Calculated properties

Crystal	System	Functional	Nearest-neighbour Cu–P distance, charge state -1 [Å]	Δr(Cu) from the lattice site, q = -1 [Å]	Nearest-neighbour Cu–P distance, charge state -2 [Å]	Δr(Cu) from the lattice site, q = -2 [Å]
zinc blende GaP	Cu_Ga center	r²SCAN	2.26	0.02	2.25	0.01